Calculated properties

In2GaAl2Sb5 (Cm), -4.5% biaxial strain in the (001) plane | HSE06@PBE | theoretical smallest direct gap 1.007 eV